Computed values

BiAlO₃ (bismuth aluminum oxide) (Cm, monoclinic) | r2SCAN+rVV10 | theoretical density: 8.08 g/cm³ | energy relative to the most stable decomposition products: 36 meV per atom | E_coh: 5.29 eV/atom [experiment: BiAlO3 (perovskite, R3c): density = 8.201 g/cm³ (from unit-cell volume)]
Os4Be2Si3 (Amm2) | DFT (r2SCAN) | theoretical density: 13.40 g/cm³ | energy relative to the most stable decomposition products: 63 meV per atom | E_coh: 6.37 eV/atom | density of states at the Fermi level: 0.33 per eV per atom